Formula; Symmetry; Functional; Net moment [μB/atom]
NbOsSi; Pnma; r²SCAN; 0.00